| crystal | system | theory | remark | ¹⁷O quadrupolar coupling constant C_Q [MHz] |
|---|---|---|---|---|
| In-Zn-O in the amorphous phase (In:Zn at. ratio 1:3) | O atom (bonded to 2 In and 2 Zn; 3.56 Å from the defect) at interstitial H (charge +1; as a hydroxyl; nearest metals Zn at 2.1 Å, Zn at 2.4 Å, In at 2.6 Å, In at 2.7 Å and Zn at 2.7 Å) | LAK on r2SCAN geometries | such values missed their lab check; a learned potential made the glass; includes a lasting rearrangement of the glass | 2.83 |
| Ga-Zn-O in the amorphous phase (Ga:Zn at. ratio 1:2) | O atom (bonded to 2 Ga and 1 Zn; 2.60 Å from the defect) at interstitial H (charge -1; as H on metal; nearest metals Zn at 1.7 Å, Zn at 1.7 Å, Zn at 2.6 Å, Ga at 2.6 Å and Zn at 3.4 Å) | LAK on r2SCAN geometries | such values missed their lab check; a learned potential made the glass; usually not the lowest form at this charge | 4.30 |